{"compound": "Ga DB backed by three N atoms near the interface of SiO₂ with the polar faces of Al₀.₂₅Ga₀.₇₅N", "system": "0.6 Å into the Al0.25Ga0.75N from interface 1, the metal face, (0001), of Al0.25Ga0.75N against SiO2, total charge 0, reaction: among the atoms of Ga• + H2O, a step that breaks Ga-O and O-H and forms Al-O, Ga-H, Ga-O and Ga-O", "method": "HSE06 hybrid DFT", "remark": "one path at one site in one model; an end point may not be fully relaxed; may include a change elsewhere in the stack; the reactants have a lower arrangement; not checked against measurements", "energy of the initial state with respect to the neutral dangling bond plus free H₂O [eV]": -1.32}